DFT results

According to rev-vdW-DF2, chlorine adatom on nitrogen-precovered molybdenum (110) (7.1 × 10¹⁴ N atoms/cm²) (lateral cell area: 1.12 nm²) (remark: the layer rearranges into a higher form than its reference, and a lower one may exist) has a shortest Cl–Mo bond length between adsorbate and surface of 2.47 Å. At the rev-vdW-DF2 level, adsorbed atomic chlorine on the pristine β-Mo2N(001) surface (surface coverage 0.69 /nm²) (remark: the surface is metastable, as it has a lower form; a bond of the surface opens) shows a shortest bond from adsorbate Cl to surface Mo of 2.55 Å. At the rev-vdW-DF2 level, HCl on the Mo/Si-terminated (110) surface of tetragonal MoSi2 (remark: some starts fell apart, so it may be short-lived) shows a shortest Cl–Mo bond length between adsorbate and surface of 2.67 Å and a Cl-H bond length of the adsorbed species of 1.31 Å. At the rev-vdW-DF2 level, adsorbed SiCl3N(CH3)2 on Si-terminated Mo3Si(110) (remark: an adsorbed state has a lower form, perhaps behind a barrier) shows a shortest Cl–Mo bond length between adsorbate and surface of 2.94 Å, a C-N bond length of the adsorbed species of 1.47 Å, a N-Si bond length of the adsorbed species of 1.72 Å and a length of the longest Si-Cl bond within the adsorbed species of 2.07 Å.